First-principles data

formula  case  theory  average N–Zn bond length (4 bonds) for the defect N atom closer to its nearest Zn [Å]  mean bond length d_N–Zn over 4 bonds of the defect N whose shortest bond to Zn is the longer of the two [Å]
zinc(II) oxide  (N(O) + N(O)) complex, q = -1, point group Cs  HSE06 at r2SCAN's lattice  1.947  1.941